| compound | space group | case | functional | result |
|---|---|---|---|---|
| O7P2Sn | P-1 | 119Sn Mössbauer spectrum | DFT-r2SCAN | Sn isomer shift δ (vs. CaSnO3 or SnO2) -0.33 mm/s; quadrupole splitting (QS) at the Sn site 0.15 mm/s; Vzz(Sn) -1.76 ×10²¹ V/m²; (Vxx − Vyy)/Vzz at the Sn site 0.34 |
| ScPt2Au | P4/mmm | - | DFT-r2SCAN | DOS at EF 0.078 per eV per atom |